crystal & symmetry & functional & volume [Å³/atom] \\
\hline
YScInN3 & P3m1 & DFT (r2SCAN) & 12.9 \\